First-principles data

awaruite (Ni₃Fe), +1.5% biaxial strain in the (111) plane | PBEsol+DMFT | largest long-lived d-shell local moment in the paramagnetic state: 2.597 μ_B | largest instantaneous d-shell magnetic moment: 2.797 μ_B
Mn4NiC2As (P-6m2), +0.8% biaxial strain in the (11-20) plane | PBEsol+DMFT | largest long-lived d-shell local moment in the paramagnetic state: 1.942 μ_B | largest instantaneous d-shell magnetic moment: 2.594 μ_B
CoPtNi2Ge2 (P4mm) | PBEsol+DMFT | largest long-lived d-shell local moment in the paramagnetic state: 0.475 μ_B | largest instantaneous d-shell magnetic moment: 1.457 μ_B | quasiparticle mass enhancement factor m*/mb: 1.620
SmFe2C2 (I4/mmm), +1.5% biaxial strain in the (100) plane | PBEsol+DMFT | largest long-lived d-shell local moment in the paramagnetic state: 0.124 μ_B | largest instantaneous d-shell magnetic moment: 1.695 μ_B | quasiparticle mass enhancement factor m*/mb: 1.215
Ir4Mn (R-3m) | PBEsol+DMFT (remark: not the ground state) | largest long-lived d-shell local moment in the paramagnetic state: 3.275 μ_B | largest instantaneous d-shell magnetic moment: 3.517 μ_B
PdNi₂In (P4/mmm) | PBEsol+DMFT | largest long-lived d-shell local moment in the paramagnetic state: 0.288 μ_B | largest instantaneous d-shell magnetic moment: 1.004 μ_B | quasiparticle mass enhancement factor m*/mb: 2.112
V₂PdAuS₄ (P-3m1) | PBEsol+DMFT | largest long-lived d-shell local moment in the paramagnetic state: 0.223 μ_B | largest instantaneous d-shell magnetic moment: 1.815 μ_B | quasiparticle mass enhancement factor m*/mb: 1.327
BeMnSe₂ (I-42d) | PBEsol+DMFT | largest long-lived d-shell local moment in the paramagnetic state: 4.805 μ_B | largest instantaneous d-shell magnetic moment: 4.825 μ_B
KTlInTiCl₆ (R3), +1% biaxial strain in the (11-20) plane | PBEsol+DMFT | largest long-lived d-shell local moment in the paramagnetic state: 1.007 μ_B | largest instantaneous d-shell magnetic moment: 1.393 μ_B
C₁₂H₁₂Br₂Cl₂CuN₂ (P-1), -1.5% biaxial strain in the (001) plane | PBEsol+DMFT | largest long-lived d-shell local moment in the paramagnetic state: 0.211 μ_B | largest instantaneous d-shell magnetic moment: 0.494 μ_B
Mn₂Co₃Al (Cmmm), +0.5% uniaxial strain along [001] | PBEsol+DMFT | largest long-lived d-shell local moment in the paramagnetic state: 3.150 μ_B | largest instantaneous d-shell magnetic moment: 3.396 μ_B
VTaSe₄ (P2/c) | PBEsol+DMFT | largest long-lived d-shell local moment in the paramagnetic state: 1.191 μ_B | largest instantaneous d-shell magnetic moment: 2.168 μ_B | quasiparticle mass enhancement factor m*/mb: 1.973
Pd₆Co (C2/m), on the lattice of Pd6Pt | PBEsol+DMFT | largest long-lived d-shell local moment in the paramagnetic state: 1.942 μ_B | largest instantaneous d-shell magnetic moment: 2.024 μ_B
MnCoSn (I4mm) | PBEsol+DMFT | largest long-lived d-shell local moment in the paramagnetic state: 3.231 μ_B | largest instantaneous d-shell magnetic moment: 3.429 μ_B
FeRh₄AuGa₂ (P4/mmm), -1.5% biaxial strain in the (001) plane | PBEsol+DMFT | largest long-lived d-shell local moment in the paramagnetic state: 2.834 μ_B | largest instantaneous d-shell magnetic moment: 3.007 μ_B
Co₆Sn₅Al (Cmmm) | PBEsol+DMFT | largest long-lived d-shell local moment in the paramagnetic state: 0.385 μ_B | largest instantaneous d-shell magnetic moment: 1.362 μ_B | quasiparticle mass enhancement factor m*/mb: 1.694
LiHfRhPb (F-43m) | PBEsol+DMFT | largest long-lived d-shell local moment in the paramagnetic state: 0.016 μ_B | largest instantaneous d-shell magnetic moment: 1.183 μ_B
CoPtCu₂Al₄ (P4mm) | PBEsol+DMFT | largest long-lived d-shell local moment in the paramagnetic state: 0.295 μ_B | largest instantaneous d-shell magnetic moment: 1.334 μ_B | quasiparticle mass enhancement factor m*/mb: 1.385
TiW2CrN4 (P3m1), P3m1 order with 9% unlike pairs | PBEsol+DMFT | largest long-lived d-shell local moment in the paramagnetic state: 1.149 μ_B | largest instantaneous d-shell magnetic moment: 2.231 μ_B | quasiparticle mass enhancement factor m*/mb: 1.725
TiAlO₃ (R-3) | PBEsol+DMFT | largest long-lived d-shell local moment in the paramagnetic state: 0.629 μ_B | largest instantaneous d-shell magnetic moment: 1.360 μ_B | quasiparticle mass enhancement factor m*/mb: 2.178
VTi2Pt2S10 (P-3m1) | PBEsol+DMFT | largest long-lived d-shell local moment in the paramagnetic state: 0.920 μ_B | largest instantaneous d-shell magnetic moment: 1.955 μ_B | quasiparticle mass enhancement factor m*/mb: 1.639
ordered LuTa₀.₅Nb₀.₅O₄ (P2) | PBEsol+DMFT | largest long-lived d-shell local moment in the paramagnetic state: 0.066 μ_B | largest instantaneous d-shell magnetic moment: 1.365 μ_B
PdGeS2Se (C2/m) | PBEsol+DMFT | largest long-lived d-shell local moment in the paramagnetic state: 0.000 μ_B | largest instantaneous d-shell magnetic moment: 0.813 μ_B
ordered VPtS₃Te₀.₅Se₀.₅ (Cm) | PBEsol+DMFT | largest long-lived d-shell local moment in the paramagnetic state: 0.996 μ_B | largest instantaneous d-shell magnetic moment: 1.980 μ_B | quasiparticle mass enhancement factor m*/mb: 2.185